Simulation summary

[ωB97M-V/SMD//B3LYP-D4] transition state in the aqueous oxidation of the Si-B bond of SiH2(OH)-BH3⁻ (a cluster model of boron-doped silicon) by HO2⁻, 3 further explicit waters, etchant at 1 mol/L, one-step oxidation; at this point: Si-O forms, B-O forms, Si-B breaks, O-O breaks and H transfer (remark: continuum solvation is poor at so high a charge): Si-B Wiberg bond order (bond to the leaving group) = 0.83, intrinsic atomic orbital charge on the central Si = 1.01 e, intrinsic atomic orbital charge on the leaving B = -0.75 e, Si-O Wiberg bond order (forming bond) = 0.45
[ωB97M-V/SMD//B3LYP-D4] transition state in the aqueous oxidation of the Si-B bond of SiH2(OH)-BH3⁻ (a cluster model of boron-doped silicon) by peracetic acid, 3 further explicit waters, etchant at 1 mol/L, one-step oxidation; at this point: Si-O forms, B-O forms, Si-B breaks and O-O breaks: Si-B Wiberg bond order (bond to the leaving group) = 0.87, intrinsic atomic orbital charge on the central Si = 0.98 e, intrinsic atomic orbital charge on the leaving B = -0.70 e, Si-O Wiberg bond order (forming bond) = 0.18